Simulation summary

- gas-phase dissociative ionization e⁻ + CH2SiMe3 → SiMe3 + CH2⁺ + 2 e⁻, parent molecule: trimethylsilylmethyl radical: PBE0-D3(BJ)//ωB97X-D3(BJ) (remark: not checked against measurements) thermochemical threshold at 0 K 14.72 eV
- the gas-phase dissociative ionization e⁻ + guan → (CH3)2NCNCH(CH3)2 + NiPr⁺ (rearranged) + 2 e⁻, parent molecule: the neutral radical of the N,N'-diisopropyl-2-dimethylamidoguanidinato ligand: PBE0-D3(BJ)//ωB97X-D3(BJ) (remark: not checked against measurements) thermochemical threshold at 0 K 9.58 eV
- the gas-phase dissociative electron attachment e⁻ + GeH3(OiPr) → GeH2(OiPr)⁻ + H: PBE0-D3(BJ)//ωB97X-D3(BJ) (remark: not checked against measurements) thermochemical threshold at 0 K 1.58 eV
- reaction MoOCl(OH)(g) + e⁻ → MoO(OH)(g) + Cl⁻(g): B2GP-PLYP-D3(BJ)//ωB97X-D3(BJ) (remark: not checked against measurements) thermochemical threshold at 0 K 0.84 eV
- O-loss channel forming GeF2⁻ in DEA to gaseous GeOF2: r2SCAN-D4//ωB97X-D3(BJ) (remark: not checked against measurements) thermochemical threshold at 0 K 2.19 eV
- the gas-phase dissociative ionization e⁻ + CH2FCH=CH2 → CHFCHCH2 + H⁺ + 2 e⁻, parent molecule: 3-fluoropropene: CCSD(T)//ωB97X-D3(BJ) thermochemical threshold at 0 K 17.19 eV
- the gas-phase dissociative electron attachment e⁻ + AsH2(NH2) → AsH2 + NH2⁻: ωB97M-V//ωB97X-D3(BJ) (remark: not checked against measurements) thermochemical threshold at 0 K 2.02 eV
- gas-phase electron-impact dissociative ionization e + BClI2 → BI2⁺ + Cl + 2e: ωB97M-V//ωB97X-D3(BJ) (remark: not checked against measurements) thermochemical threshold at 0 K 11.79 eV
- reaction MoO(OH)(g) + e⁻ → Mo(OH)(g) + O⁻(g): ωB97M-V//ωB97X-D3(BJ) (remark: not checked against measurements; unsure, as CCSD(T) disagrees) thermochemical threshold at 0 K 5.03 eV
- gas-phase electron-impact dissociative ionization e + SnH2(OH)2 → SnH(OH)2⁺ + H + 2e: B2GP-PLYP-D3(BJ)//ωB97X-D3(BJ) (remark: not checked against measurements) thermochemical threshold at 0 K 10.64 eV
- gas-phase dissociative electron attachment e⁻ + WEtCl5 → WCl5⁻ + C2H5: ωB97M-V//ωB97X-D3(BJ) (remark: not checked against measurements; far from the other functionals) thermochemical threshold at 0 K -2.79 eV
- the gas-phase dissociative electron attachment e⁻ + SiClBrI → SiClBr + I⁻: PBE0-D3(BJ)//ωB97X-D3(BJ) (remark: not checked against measurements) thermochemical threshold at 0 K -1.33 eV
- gas-phase dissociative electron attachment e⁻ + InCl3(NMe3) → InCl3⁻ + NMe3: B2GP-PLYP-D3(BJ)//ωB97X-D3(BJ) (remark: not checked against measurements) thermochemical threshold at 0 K -0.76 eV
- gas-phase dissociative attachment (e + AuCl(N2) → N2 + AuCl⁻): CCSD(T)//ωB97X-D3(BJ) (remark: not checked against measurements) thermochemical threshold at 0 K -0.96 eV
- gas-phase dissociative ionization e⁻ + Ru(chd)(CO)3 → Ru(chd)(CO)2⁺ + CO + 2 e⁻, chd: 1,3-cyclohexadiene: B2GP-PLYP-D3(BJ)//ωB97X-D3(BJ) (remark: not checked against measurements) thermochemical threshold at 0 K 9.04 eV
- gas-phase dissociative electron attachment e⁻ + TiCl3(NEtMe) → TiCl2(NEtMe)⁻ + Cl: PBE0-D3(BJ)//ωB97X-D3(BJ) (remark: not checked against measurements) thermochemical threshold at 0 K 2.88 eV